DFT results

A random alloy of Sc0.5Ti0.5Te [P63/mmc] was studied in r2SCAN+rVV10, where its mean first-shell distance R for Sc–Te pairs equals 2.92 Å and its mean first-shell distance R for Ti–Te pairs equals 2.88 Å.
Within HSE06 hybrid DFT, As vacancy in CuPt-ordered In2AsP [R3m] (remark: further charges may be stable) is found to have a (+1/+3) charge transition level above the VBM of 0.05 eV, a (+1/+3) charge transition level below the CBM of 0.78 eV, a (−1/+1) charge transition level above the VBM of 0.75 eV and a (−1/+1) charge transition level below the CBM of 0.08 eV.
Within r2SCAN meta-GGA, the (100) Ir$_{2}$S$_{3}$ surface [Pbcn] (S-terminated, with Ir beneath) is found to have a surface energy σ of 1.05 J m-2.
Within r2SCAN meta-GGA, the (010) surface of Mn5Co [Cmmm] (ending in 2 Mn over MnCo) is found to have a direction-averaged surface stress (tensile positive) of 2.2 N/m.
the (001) CaIrO$_{4}$ surface [P2$_{1}$] (Ca-terminated, with 2 O beneath) was studied in r2SCAN meta-GGA, where its surface energy σ equals 1.08 J m-2.
Mg on Hf's site next to Si on Hf's site in HfZrO4 [Pc] (an ordered alloy) was studied in PBE0 (remark: the host may rearrange around Mg_Hf–Si_Hf(0)), where its E$_{b}$ for (Mg$_{\mathrm{Hf}}$–Si$_{\mathrm{Hf}}$)$^{0}$ formed from Mg$_{\mathrm{Hf}}^{-1}$ + Si$_{\mathrm{Hf}}^{+1}$ (isolated defects minus complex) equals 1.78 eV.
A missing P atom in Mg$_{2}$P$_{2}$Se$_{6}$ [R$\bar{3}$] was studied in r2SCAN+rVV10 with HSE06 band edges, where its no. of unpaired electrons for defect charge +1 equals 0.00, its no. of unpaired electrons for defect charge 0 equals 1, its no. of unpaired electrons for defect charge -1 equals 0.00 and its no. of unpaired electrons for defect charge -3 equals 0.00.
Within HSE06 hybrid DFT, N on O's site in NaGaO2 [Pna21] (site 4a at 0.11 0.16 0.44) is found to have a (0/+1) charge transition level above the VBM of 1.09 eV, a donor ionization energy (0/+1) of 3.57 eV, an acceptor ionization energy (−1/0) of 3.18 eV and a (−1/0) charge transition level below the CBM of 1.48 eV.